D022-TiGa3 (space group I4/mmm) / r2SCAN+rVV10 / formation energy: -0.42 eV/atom
HfPbPd (space group P4/nmm) / r2SCAN+rVV10 / formation energy: -0.31 eV/atom